[r2SCAN on HSE06 geometries] monoclinic HfO2 (P21/c), Zr on Hf's site next to interstitial N, charge 0, spin 1/2, about C1 symmetry, nucleus: Hf with 7 O at 2.09 to 2.29 Å and 1 N at 2.18 Å, 2.18 Å from the atom with the most spin (remark: this charge is never the stable one; the isotropic part lacks core polarization): A_iso(¹⁷⁷Hf) = -11.3 MHz, dipolar ¹⁷⁷Hf hyperfine coupling constant T (A∥ = a_iso + 2T) = 0.73 MHz
[r2SCAN on HSE06 geometries] HfZrO4 (#7), aluminum atom occupying a zirconium lattice site neighboring a lanthanum atom occupying a hafnium lattice site, polar orthorhombic phase, Hf and Zr in alternate (001) planes, charge -1, spin 1/2, about C1 symmetry, nucleus: Hf with 7 O at 2.05 to 2.20 Å, 3.27 Å from the atom with the most spin (remark: this charge is never the stable one; the isotropic part lacks core polarization): A_iso(¹⁷⁷Hf) = -10.0 MHz, dipolar ¹⁷⁷Hf hyperfine coupling constant T (A∥ = a_iso + 2T) = -0.35 MHz